First-principles data

r²SCAN gives the neutral point defect Ca(La) in Pb2La3Ca3 (space group R-3m) (32-atom cell, μ_i = μ_i(pure element)) a formation enthalpy of 0.18 eV. optB88-vdW predicts that the neutral point defect Ga(As) in Ga2AsSb (space group P3m1) (36-atom cell, μ_i = μ_i(pure element)) (remark: doubtful: it includes the strain energy of another functional's geometry) has a formation enthalpy of 1.18 eV. r²SCAN gives the neutral point defect P(As) (next to 4 Al) in Al2InAs2P (space group P3m1) (54-atom cell, μ_i = μ_i(pure element)) a formation enthalpy of -0.14 eV. r²SCAN gives a neutral Ga-on-Si antisite in Li2Ga2SiGe (space group P-4m2) (24-atom cell, from the pure elements) a formation enthalpy of -0.25 eV. SevenNet-0 (machine-learned potential) predicts that a neutral S vacancy in Cd2SSe (space group R-3m) (28-atom cell, from the pure elements) has a formation enthalpy of 1.41 eV. SevenNet-0 (machine-learned potential) gives the neutral point defect Ge(Si) (site 1 of 2) in Sn2GeSi3N8 (space group C2) (28-atom cell, μ_i = μ_i(pure element)) a formation enthalpy of 2.32 eV. PW91 predicts that the neutral point defect H(i) in wurtzite gallium nitride (space group P63mc) (supercell size: 36 atoms, chemical potential limit: Ga-rich) (remark: doubtful: it includes the strain energy of another functional's geometry) has a formation enthalpy of 3.09 eV. GGA-PBEsol predicts that the neutral point defect V(Sc) in TaScB4 (space group Pmmm) (24-atom cell, μ_i = μ_i(pure element)) has a formation enthalpy of 5.10 eV. DFT-LDA predicts that a neutral W-on-Te antisite (next to 3 Mo) in WMoSe2Te2 (space group P3m1) (24-atom cell, from the pure elements) (remark: doubtful: it includes the strain energy of another functional's geometry) has a formation enthalpy of 5.18 eV. GGA-PBEsol predicts that a neutral C vacancy (next to 6 Ta) in HfTa4C5 (space group C2/m) (30-atom cell, from the pure elements) has a formation enthalpy of 0.56 eV. PW91 gives the neutral point defect V(B) (next to 5 B and 1 P) in boron subphosphide (space group R-3m) (supercell size: 28 atoms, chemical potential limit: P-rich) (remark: doubtful: it includes the strain energy of another functional's geometry) a formation enthalpy of 4.48 eV. MACE-MPA-0 (machine-learned potential) predicts that the neutral point defect V(Nb) in niobium monoxide (space group Pm-3m) (supercell size: 24 atoms, chemical potential limit: Nb-rich) has a formation enthalpy of 1.43 eV. LAK predicts that a neutral S-on-Se antisite in Zn4S3Se (space group P3m1) (32-atom cell, from the pure elements) (remark: doubtful: it includes the strain energy of another functional's geometry) has a formation enthalpy of -0.53 eV. GGA-PBE predicts that the neutral point defect V(Y) (site 2 of 2) in NbTaY2O8 (space group C2) (24-atom cell, μ_i = μ_i(pure element)) (remark: doubtful: the cell isn't fully relaxed) has a formation enthalpy of 14.66 eV. PET-OMat-S (machine-learned potential) gives the neutral point defect V(Ca) in Ag3Ca3PAs2 (space group P3) (27-atom cell, μ_i = μ_i(pure element)) a formation enthalpy of 3.30 eV. GGA-PBEsol gives the neutral point defect Mg(Cd) in CdMgSSe (space group Pmm2) (32-atom cell, μ_i = μ_i(pure element)) a formation enthalpy of -1.42 eV. r²SCAN gives a neutral Al-on-Cu antisite in RhCuAl4 (space group I422) (24-atom cell, from the pure elements) (remark: doubtful: it includes the strain energy of another functional's geometry) a formation enthalpy of 0.43 eV. GGA-PBE gives the neutral point defect Ti(Ta) in TaTiSi4 (space group F222) (36-atom cell, μ_i = μ_i(pure element)) a formation enthalpy of -0.35 eV. DFT-LDA predicts that the neutral point defect Cu(i) in ReO3-type molybdenum trioxide (space group Pm-3m) (supercell size: 32 atoms, chemical potential limit: O-rich) has a formation enthalpy of 0.04 eV. GGA-PBE predicts that the neutral point defect V(C) (site 1 of 2) in Ge3C (space group P3m1) (supercell size: 32 atoms, chemical potential limit: C-rich) has a formation enthalpy of -0.62 eV. r²SCAN+D4 gives the neutral point defect Hg(i) in mercury telluride (space group P3221) (+2.25% biaxial (0001) strain, 24-atom supercell, Te-rich conditions) (remark: doubtful: it includes the strain energy of another functional's geometry) a formation enthalpy of 1.89 eV. PBE+D3(BJ) predicts that a neutral Cu interstitial in GaS (space group R-3m) (28-atom cell, S-rich) has a formation enthalpy of 2.08 eV. LAK predicts that the neutral point defect V(Al) (site 1 of 6) in Al12Mo2NbTa (space group Pmmm) (32-atom cell, μ_i = μ_i(pure element)) (remark: doubtful: it includes the strain energy of another functional's geometry) has a formation enthalpy of -0.02 eV. GGA-PBE gives the neutral point defect V(S) in a sheet of hafnium disulfide (supercell size: 36 atoms, chemical potential limit: S-rich) a formation enthalpy of 3.33 eV.